At the B3LYP-D4/C-PCM with no outer waters level, aqueous [SnF2(OH)3(H2O)]⁻ (octahedral, singlet) shows a bond distance between Sn and F of 2.033 Å, a shortest tin–hydroxide bond length of 2.025 Å, a maximum Sn–OH bond distance of 2.034 Å and a d(Sn–OH2) of 2.329 Å. At the B3LYP-D4/C-PCM with no outer waters level, aqueous [SnF3]⁻ (trigonal pyramidal, singlet) shows a bond distance between Sn and F of 2.079 Å.